Calculated properties

Sc₂AsS in No. 166 was studied in MACE-MPA-0 (machine-learned potential), where its formation energy equals -1.64 eV/atom.